{"formula": "sodium thallide (NaTl)", "sg": "Fd-3m", "xc": "DFT-r2SCAN", "mean Bader basin volume V_Bader of Na [Å^3]": 10.9, "mean Bader basin volume V_Bader of Tl [Å^3]": 41.6}
{"formula": "TlTcCl4", "sg": "P-1", "xc": "r2SCAN+rVV10", "intralayer electron effective mass [m_e]": 2.3, "DOS effective mass md* of the conduction band [m_e]": 2.4, "effective density of states in the conduction band at 300 K [per cm³]": 9.5e+19, "gap to the next-higher conduction band in the same spin channel [eV]": 0.06, "effective mass of a hole (m*h) [m_e]": 3.2, "effective mass of holes within the layers [m_e]": 3.1}
{"formula": "SrPdAuAl2", "sg": "P4/nmm", "xc": "DFT-r2SCAN", "ε2 at 3 eV excluding the intraband (Drude) term": 6.0, "ε2 at 5 eV excluding the intraband (Drude) term": 5.7}
{"formula": "Ca7Sn2GeN2", "sg": "Cmmm", "xc": "DFT-r2SCAN", "N_3d(EF) of Ca in states/(eV·Ca atom)": 0.043, "N_5s(EF) of Sn in states/(eV·Sn atom)": 0.040, "N_5p(EF) of Sn in states/(eV·Sn atom)": 0.19, "N_4s(EF) of Ge in states/(eV·Ge atom)": 0.005, "N_4p(EF) of Ge in states/(eV·Ge atom)": 0.032, "N_2p(EF) of N in states/(eV·N atom)": 0.020}
{"formula": "CsMnUTe3", "sg": "Cmcm", "xc": "r2SCAN+rVV10", "unsigned on-site spin magnetic moment (Mn, w/ SOC) [μ_B]": 4.23, "unsigned on-site spin magnetic moment (U, w/ SOC) [μ_B]": 2.45, "net spin moment with SOC [μB per formula unit]": 2.10}
{"formula": "PdAu4Zn5", "sg": "P4/mmm", "xc": "DFT-r2SCAN", "mean atomic volume [Å³/atom]": 15.3}
{"formula": "YNb2Ge2", "sg": "I4/mmm", "xc": "DFT-r2SCAN", "reflectivity at 450 nm [%]": 50, "reflectivity at 550 nm [%]": 53, "reflectivity at 633 nm [%]": 54, "reflectivity at 650 nm [%]": 54}
{"formula": "BaSrTiSe4", "sg": "P21/m", "xc": "r2SCAN+rVV10", "hole effective mass along [010] [m_e]": 0.41, "m* of holes at 10° from the c-axis [m_e]": 3.1, "effective mass of holes at 10° to the bc-plane normal [m_e]": 8.4}
{"formula": "Cs2AgICl6", "sg": "I4/mmm", "xc": "r2SCAN+rVV10", "DOS effective mass md* of the conduction band [m_e]": 0.70, "effective density of states in the conduction band at 300 K [per cm³]": 1.5e+19, "splitting between the lowest and second-lowest conduction bands [eV]": 1.81, "effective mass of a hole (m*h) [m_e]": 0.43, "valence-band density-of-states effective mass [m_e]": 2.8, "effective density of states for holes at T = 300 K [per cm³]": 1.2e+20}
{"formula": "ZrSnO4", "sg": "Cmmm", "xc": "DFT-r2SCAN", "effective mass of electrons [m_e]": 0.42}
{"formula": "Ni6Ge2B", "sg": "P-62m", "xc": "DFT-r2SCAN", "plasma energy [eV]": 4.14, "rms Fermi velocity ⟨v_F²⟩^(1/2) [×10⁵ m/s]": 3.79, "electrical resistivity times electron MFP [×10⁻¹⁶ Ω m²]": 11.2, "smallest intraband plasma frequency [eV]": 3.73, "maximum plasma frequency [eV]": 4.84, "product of bulk resistivity and mean free path (ρ0λ) along the optimal axis [×10⁻¹⁶ Ω m²]": 8.26}
{"formula": "CaMg14VO16", "sg": "Pmmm", "xc": "r2SCAN+U", "separation of the two highest valence bands in the VBM spin channel [eV]": 0.00}
{"formula": "Na3ScNp2Se6", "sg": "C2/m", "xc": "r2SCAN+rVV10", "mean atomic volume [Å³/atom]": 25.3}
{"formula": "MnOF", "sg": "R-3m", "xc": "r2SCAN+U", "magnitude of e²qQ/h at the O site [MHz]": 2.70, "highest nuclear quadrupole resonance frequency of oxygen [MHz]": 0.809, "principal component of the electric field gradient at the fluorine site [×10²¹ V/m²]": 7.09, "ηQ(F)": 0.00}
{"formula": "CaMg2Ag4Zn", "sg": "R-3m", "xc": "DFT-r2SCAN", "density of electronic states at εF [per eV per atom]": 0.33}
{"formula": "SrSbO2Te", "sg": "Cmcm", "xc": "DFT-r2SCAN", "principal component of the electric field gradient at the tellurium site [×10²¹ V/m²]": -44.8, "ηQ(Te)": 0.13}
{"formula": "C18H34MnN4O14", "sg": "P-1", "xc": "r2SCAN+rVV10", "nearest-neighbour bond length d(Mn–O) [Å]": 2.10}
{"formula": "CuTi3V2(PO4)6", "sg": "P1", "xc": "r2SCAN+U", "mean Bader basin volume V_Bader of Cu [Å^3]": 8.7, "mean Bader basin volume V_Bader of Ti [Å^3]": 6.8, "mean Bader basin volume V_Bader of V [Å^3]": 11.6, "mean Bader basin volume V_Bader of P [Å^3]": 2.8, "mean Bader basin volume V_Bader of O [Å^3]": 15.1}
{"formula": "Cs4Pb9", "sg": "P21/c", "xc": "DFT-r2SCAN", "shortest Pb–Pb bond length [Å]": 3.09, "nearest-neighbour bond length d(Cs–Pb) [Å]": 3.88}
{"formula": "Sr2CoMoO6", "sg": "P21/c", "xc": "r2SCAN+U", "C44 [GPa]": 76.8, "C55 [GPa]": 78.4, "C66 [GPa]": 47.4, "C15 [GPa]": 1.8, "C25 [GPa]": -0.6, "C35 [GPa]": 0.0}
{"formula": "La2ZnSe", "sg": "Cmcm", "xc": "r2SCAN+rVV10", "mean Bader basin volume V_Bader of La [Å^3]": 25.9, "mean Bader basin volume V_Bader of Zn [Å^3]": 28.5, "mean Bader basin volume V_Bader of Se [Å^3]": 32.6}
{"formula": "RaSn5Br12", "sg": "C2/m", "case": "119Sn Mössbauer spectrum", "xc": "r2SCAN+rVV10", "mean IS (vs. CaSnO3 or SnO2) [mm/s]": 4.26}
{"formula": "HfTiBi4", "sg": "I422", "xc": "r2SCAN+rVV10", "average imaginary part of the interband relative permittivity (800–2500 nm)": 43}
{"formula": "zinc hexafluorogermanate (ZnGeF6)", "sg": "R-3", "xc": "DFT-r2SCAN", "DOS effective mass md* of the conduction band [m_e]": 0.54, "effective density of states in the conduction band at 300 K [per cm³]": 9.9e+18, "effective mass of a hole (m*h) [m_e]": 7.0, "valence-band density-of-states effective mass [m_e]": 23, "effective density of states for holes at T = 300 K [per cm³]": 2.7e+21, "energy offset between the first and second valence bands [eV]": 0.00}
{"formula": "BaPtO2", "sg": "Cmcm", "xc": "DFT-r2SCAN", "pressure coefficient of the band gap dE_g/dP [meV/GPa]": -145, "calculated volumetric deformation potential of the energy gap [eV]": 8.69, "calculated direct-gap volume deformation potential aV [eV]": 8.69, "bulk modulus of elasticity [GPa]": 59.7}
{"formula": "Zr4SbN2S", "sg": "P-6m2", "xc": "DFT-r2SCAN", "real part of the dielectric constant at a wavelength of 633 nm": -6.3, "ε″(633 nm)": 22}
{"formula": "Fe3Ni4Ga", "sg": "I4/mmm", "xc": "DFT-r2SCAN", "ΔEf [eV per atom]": -0.16}
{"formula": "MgSc4Se5", "sg": "I4/m", "xc": "DFT-r2SCAN", "λ_dip (reflectance) [nm]": 490, "minimum reflectance of the dip [%]": 5}
{"formula": "LaNd3O6", "sg": "R-3", "xc": "r2SCAN shifted to the HSE06 gap", "n(0)": 1.95, "ε∞": 3.80, "real part of the complex refractive index at 589 nm": 1.99, "optical anisotropy Δn in the long-wavelength limit": 0.011, "birefringence (λ = 589 nm)": 0.012, "constringence": 38}
{"formula": "ScRuPdIn", "sg": "F-43m", "xc": "DFT-r2SCAN", "real part of the dielectric constant at a wavelength of 633 nm": 1.6, "ε″(633 nm)": 14}
{"formula": "NSe2", "sg": "P1", "xc": "r2SCAN+rVV10", "shortest N–N bond length [Å]": 1.09, "shortest Se–Se bond length [Å]": 2.31}
{"formula": "Sr4GeP4", "sg": "P-43n", "xc": "r2SCAN+rVV10", "ΔEf [eV per atom]": -1.16}